First-principles data

rev-vdW-DF2 gives AgCuHgPbTe4 in I-4 (on the lattice of AgCuHgGeTe4) a N(E) within ~0.2 eV of EF of 0.225 states/eV per atom.

PET-MAD-S 1.6 (machine-learned potential) predicts that Cs4AuCuAs2 in C2/m (+1.5% uniaxial strain along [100], other dimensions held) has an E(ε) − E(0) of 0.781 meV atom⁻¹ and a uniaxial stress (tension positive) of 0.449 GPa.